LAK + Boltzmann transport with a constant mean free path gives YAgSi in P-62m, #189 (r2SCAN-relaxed structure) (remark: not checked against measurements) a transverse Lorentz-force magnetoresistance Δρ/ρ (mean over three axes, B × MFP = 100 T nm) of 3.5 %, a transverse Lorentz-force magnetoresistance Δρ/ρ (mean over three axes, B × MFP = 1000 T nm) of 140 %, a longitudinal orbital MR (three-axis average, field × mean free path = 100 T nm) of 1.1 % and a longitudinal orbital MR (three-axis average, field × mean free path = 1000 T nm) of 20 %. LAK + Boltzmann transport with a constant mean free path predicts that K2SrIn7 in Cmcm, #63 (r²SCAN geometry, a < b < c setting) (remark: not checked against measurements) has a transverse Lorentz-force magnetoresistance Δρ/ρ (mean over three axes, B × MFP = 100 T nm) of 3.6 %, a transverse Lorentz-force magnetoresistance Δρ/ρ (mean over three axes, B × MFP = 1000 T nm) of 51 %, a longitudinal orbital MR (three-axis average, field × mean free path = 100 T nm) of 1.6 % and a longitudinal orbital MR (three-axis average, field × mean free path = 1000 T nm) of 15 %. HSE06 + Boltzmann transport with a constant mean free path gives palladium ditelluride in P-3m1, #164 (r2SCAN-relaxed structure) (remark: not checked against measurements; without dispersion, so weakly bound layers or chains may lie too far apart) a transverse Lorentz-force magnetoresistance Δρ/ρ (mean over three axes, B × MFP = 100 T nm) of 2.2 %, a transverse Lorentz-force magnetoresistance Δρ/ρ (mean over three axes, B × MFP = 1000 T nm) of 62 %, a longitudinal orbital MR (three-axis average, field × mean free path = 100 T nm) of 1.6 % and a longitudinal orbital MR (three-axis average, field × mean free path = 1000 T nm) of 47 %. PBEsol + Boltzmann transport with a constant mean free path predicts that MgCu2-type BaPd2 (r2SCAN-relaxed structure) (remark: not checked against measurements) has a transverse Lorentz-force magnetoresistance Δρ/ρ (mean over three axes, B × MFP = 100 T nm) of 2.1 %, a transverse Lorentz-force magnetoresistance Δρ/ρ (mean over three axes, B × MFP = 1000 T nm) of 110 %, a longitudinal orbital MR (three-axis average, field × mean free path = 100 T nm) of 0.36 % and a longitudinal orbital MR (three-axis average, field × mean free path = 1000 T nm) of 5.7 %.